Calculated properties

ordered Sr₀.₅Ca₀.₅CuP (112̄0) (space group P3̄m1), t_film = 4.0 Å / r²SCAN / ionization energy: 3.5 eV
dilithium peroxide (001) (space group Pnma), t_film = 6.2 Å / GGA-PBEsol / ionization energy: 3.8 eV
ordered LiBr₀.₅I₀.₅ (110) (space group I4̄2d), t_film = 6.4 Å / r2SCAN+D4 / ionization energy: 6.8 eV
BiIrS (100) (space group Pca2₁), t_film = 6.1 Å / HSE / ionization energy: 4.8 eV
lithium chloride, (110)-oriented film, approximately 12 Å thick, with Ag on the outermost Li sites / HSE / ionization energy: 6.7 eV
Si₂CGe (100) (space group C2), t_film = 6.9 Å / rMS-RPBEl / ionization energy: 4.8 eV
Bi₃NaO₄Br₂ (110) (space group Amm2), t_film = 3.9 Å / GGA-PBEsol / ionization energy: 5.6 eV
ordered Cd₀.₆Hg₀.₄Se₀.₂Te₀.₈ (112̄0) (space group R3m), t_film = 4.5 Å / PBEsol+D3(BJ) / ionization energy: 5.4 eV
lithium iodide (110) (space group Fm3̄m), t_film = 4.2 Å / GGA-PBEsol / ionization energy: 6.0 eV; vs experiment: LiI (Fm-3m): ionisation energy = 7.3 eV (photoemission threshold)
Sn4GeTe5 (space group R-3m), (11-20) surface, 8.8 Å film / GGA-PBEsol / ionization energy: 4.4 eV
InSiTe₃, 2D sheet / r²SCAN / ionization energy: 5.5 eV
PtZrSSe₃, 2D sheet / GGA-PBEsol (remark: doubtful) / ionization energy: 5.4 eV